DFT results

At the LDA level, the (001) surface of C54 TiGe2 in Fddd (13.2 Å film) shows a DOS within ~0.2 eV of E_F of 0.731 states/eV per atom.

At the optB88-vdW level, a (0001) thin film of Fe3Sn (ca. 8 Å thick, outermost tin exchanged for germanium) shows a DOS within ~0.2 eV of E_F of 0.748 states/eV per atom, a spin polarization near the Fermi level of -25.52 % and a max. atomic spin moment m_s of 2.527 μB.